## RuPdNi2Ge2 [P4mm]
PBEsol results
density of states N(E) averaged over approximately EF ± 0.2 eV: 0.749 states/eV per atom
GH: 42.99 GPa
E_VRH: 120.7 GPa
C11: 224.3 GPa
C12: 212.2 GPa
C13: 174.1 GPa

## HfTaN [Cmmm]
PET-OMAD-S (machine-learned potential) results
lowest zone-center optical phonon frequency (negative if imaginary): 46.07 cm-1